Computed values

At the HSE06 level, AuS2Tl (P4/mbm) shows an enthalpy of formation of -0.18 eV atom⁻¹.
According to PBE, Rh3Ga (I4/mmm) has an enthalpy of formation of -0.32 eV atom⁻¹.
According to r2SCAN, Ge2I6Ru (C2/m) has an enthalpy of formation of -0.25 eV atom⁻¹.
At the r2SCAN+U level, CoWO4·H2O (C2/c) shows an enthalpy of formation of -1.63 eV atom⁻¹.
At the PBE level, ordered Hg0.5Cd0.5Te (P-4m2) shows an enthalpy of formation of -0.32 eV atom⁻¹.
According to r2SCAN, LiRuSn4 (I4/mcm) has an enthalpy of formation of -0.23 eV atom⁻¹.
According to r2SCAN+rVV10, Ruddlesden-Popper Eu2O4Ti has an enthalpy of formation of -3.44 eV atom⁻¹.
According to r2SCAN, AgAu4Mg2Pb (P63/mmc) has an enthalpy of formation of -0.31 eV atom⁻¹.
According to r2SCAN, Cu6P5Sr2 (I4/mmm) has an enthalpy of formation of -0.53 eV atom⁻¹.
At the r2SCAN level, NaLi4F5 (R-3m) shows an enthalpy of formation of -3.10 eV atom⁻¹.
According to r2SCAN+U+rVV10, iron trichloride (Imm2) has an enthalpy of formation of -0.95 eV atom⁻¹. Experiment gives FeCl3 (trigonal, R-3) a formation enthalpy of -397 kJ/mol.
According to r2SCAN, FeO6Sr2Ti (P4/mbm) has an enthalpy of formation of -2.86 eV atom⁻¹.
At the PBE level, KNaO3Te (P63) shows an enthalpy of formation of -1.44 eV atom⁻¹.
At the r2SCAN+rVV10 level, Br6NiV2 (Pnnm) shows an enthalpy of formation of -1.02 eV atom⁻¹.
At the r2SCAN level, BaO8P2Re (C2/m) shows an enthalpy of formation of -2.47 eV atom⁻¹.
According to PBEsol, RuTi2 (I4/mmm) has an enthalpy of formation of -0.51 eV atom⁻¹.
According to PBE, OsSiY (P4/nmm) has an enthalpy of formation of -0.67 eV atom⁻¹.
According to r2SCAN+U, barium cobalt vanadate (R-3) has an enthalpy of formation of -2.32 eV atom⁻¹.
At the r2SCAN+U level, NiO5RhV (C2/c) shows an enthalpy of formation of -1.64 eV atom⁻¹.
According to r2SCAN, O4Sc2Zn spinel has an enthalpy of formation of -3.18 eV atom⁻¹.
At the r2SCAN+rVV10 level, Bi3Mg2PbRb3 (Pmmn) shows an enthalpy of formation of -0.49 eV atom⁻¹.
According to r2SCAN+rVV10, Br6Cu2Pb (P21) has an enthalpy of formation of -0.59 eV atom⁻¹.
At the r2SCAN+D4 level, AgLuOSe (Pcca) shows an enthalpy of formation of -2.12 eV atom⁻¹.
According to r2SCAN+U+rVV10, CsMnCl3 (R-3m) has an enthalpy of formation of -1.98 eV atom⁻¹. In experiments on CsMnCl3 (R-3m), the formation enthalpy is -228.8 kcal/mol (CsMnCl3-I, rhombohedral, 298 K, solution calorimetry).